DFT results

| Compound | Case | Functional | Remark | s-channel spin population in the atom's projector augmented-wave sphere [electrons] | p component of the local spin magnetization in the PAW sphere [electrons] | Spin-up minus spin-down d occupation in the atom's PAW sphere [electrons] |
|---|---|---|---|---|---|---|
| InGaZnO4 (amorphous) | In atom (neighbours O at 2.05, 2.08, 2.12, 2.13 and 2.45 Å; nearest metal Ga at 3.03 Å; 4.11 Å from the defect) at an O vacancy (charge +1; the missing O was bonded to 1 In and 3 Zn; nearest metals Zn at 2.0 Å, In at 2.1 Å, Zn at 2.2 Å, Zn at 2.5 Å and Zn at 3.4 Å) | HSE06 on r2SCAN geometries | a learned potential made the glass; it may ionize in a larger cell; this form is never the stable one in HSE06 | 0.004 | 0.001 | 0.000 |
| a-InGaZnO (In:Ga:Zn = 1:1:4) | In atom (neighbours O at 2.16, 2.16, 2.20, 2.22, 2.23 and 2.31 Å; nearest metal Zn at 3.05 Å; 5.56 Å from the defect) at an O vacancy (charge +1; the missing O was bonded to 4 Zn; nearest metals Zn at 2.0 Å, Zn at 2.1 Å, Zn at 2.2 Å, Zn at 3.2 Å and Zn at 3.3 Å) | DFT-r2SCAN | a learned potential made the glass; this form is never the stable one in HSE06 | 0.003 | 0.001 | 0.001 |